a Si dangling bond (backed by two Si and one Ge) near the interface of SiO2 on Si0.5Ge0.5(001) strained to Si, 0.8 Å into the Si0.5Ge0.5 from interface 2, total charge 0, reaction: Si• + H2 → Si-H + H | RPBE (remark: one path at one site in one model; the released atom ends up bonded, not free; the same calculation in HSE06 missed its lab check) | E_a (forward): 1.02 eV
an O vacancy near the interface of HfO2/SiO2 on Si(110), 0.5 Å into the amorphous SiO2 from interface 1, the upper (110) face of Si against SiO2, total charge 0, reaction: Si-Si + H2 → Si-H + H-Si | HISS (remark: one path at one site in one model; not checked against measurements) | E_a (forward): 1.42 eV | reverse reaction barrier: 2.19 eV | ΔE_rxn: -0.77 eV
an O vacancy near the interface of amorphous Al2O3 on amorphous InGaZn4O7, 0.7 Å into the amorphous Al2O3 from interface 1, total charge +1, reaction: H in the O vacancy → the vacancy + H on a nearby anion | DFT (r2SCAN) (remark: one path at one site in one model; not checked against measurements) | E_a (forward): 1.75 eV
a Si dangling bond (backed by two N and one O) near the interface of Si4O5N2 on Si(001), 4.1 Å into the amorphous Si4O5N2 from interface 1, total charge 0, reaction: Si-H → bare Si + H on a nearby anion | HISS (remark: one path at one site in one model; an end point may not be fully relaxed; more than one step, with one saddle converged; the path dips below its start; not checked against measurements) | E_a (forward): 2.00 eV
an N dangling bond (backed by two Si) near the interface of nitrided SiO2 on Si(001), 1.9 Å into the amorphous SiO2 from interface 2, total charge 0, reaction: N-H → bare N + H in a nearby bond | DFT (r2SCAN) (remark: one path at one site in one model; not checked against measurements) | E_a (forward): 3.54 eV | reverse reaction barrier: 0.71 eV | ΔE_rxn: 2.83 eV
trivalent silicon defect bonded to three oxygen atoms near the interface of SiO2 on the polar faces of 4H-SiC, 4.6 Å into the amorphous SiO2 from interface 1, the Si face, (0001), of 4H-SiC against SiO2, total charge 0, reaction: Si-H + HF → Si-F + H2 | r2SCAN+rVV10 (remark: one path at one site in one model; not checked against measurements) | E_a (forward): 1.59 eV | reverse reaction barrier: 2.68 eV | ΔE_rxn: -1.09 eV
non-defect O atom near the interface of a-InGaZn4O7 with an a-HfO2 overlayer, 6.6 Å into the amorphous InGaZn4O7 from interface 2, total charge +1, reaction: O-H → H on another O, sought towards the channel's middle | HISS (remark: one path at one site in one model; not checked against measurements) | E_a (forward): 0.26 eV | reverse reaction barrier: 0.49 eV | ΔE_rxn: -0.23 eV
silicon dangling bond back-bonded to three silicon atoms near the interface of Si2N2O with Si(001), 1.0 Å into the Si from interface 2, total charge +1, reaction: Si-H + H on an anion → bare Si + H2 | HISS (remark: one path at one site in one model; the H2 is bound to the site; the same calculation in HSE06 missed its lab check) | E_a (forward): 0.93 eV | reverse reaction barrier: 0.24 eV | ΔE_rxn: 0.70 eV
SiO2 on Si0.75Ge0.25(001) strained to Si, Si dangling bond (backed by two Si and one Ge, a centre of the Pb family) near the interface, 0.9 Å into the Si0.75Ge0.25 from interface 1, total charge 0, reaction: Si-H + HF → Si-F + H2 | DFT (r2SCAN) (remark: one path at one site in one model; not checked against measurements) | E_a (forward): 1.52 eV
•Al≡N3 center near the Si3N4 interface with polar Al0.25Ga0.75N surfaces, 0.7 Å into the Al0.25Ga0.75N from interface 1, the metal face, (0001), of Al0.25Ga0.75N against Si3N4, total charge 0, reaction: Al• + H2 → Al-H + H | r2SCAN+rVV10 (remark: one path at one site in one model; the H2 is bound to the site; the released atom ends up bonded, not free; not checked against measurements) | E_a (forward): 0.51 eV | reverse reaction barrier: 1.22 eV | ΔE_rxn: -0.71 eV
a regular Si-O bond near the interface of amorphous SiO2 on amorphous InGaZnO4, 0.1 Å into the amorphous InGaZnO4 from interface 2, total charge 0, reaction: Si-O + HF → Si-F + H-O | DFT (r2SCAN) (remark: one path at one site in one model; may include a change elsewhere in the stack; not checked against measurements) | E_a (forward): 1.45 eV | reverse reaction barrier: 1.20 eV | ΔE_rxn: 0.25 eV
ordinary Zn–O bond in the vicinity of the interface of amorphous Al2O3 on amorphous InGa3Zn2O8, 1.6 Å into the amorphous InGa3Zn2O8 from interface 1, total charge 0, reaction: Zn-O + H2 → Zn-H + H-O | r2SCAN+rVV10 (remark: one path at one site in one model; not checked against measurements) | E_a (forward): 0.46 eV | reverse reaction barrier: 0.23 eV | ΔE_rxn: 0.23 eV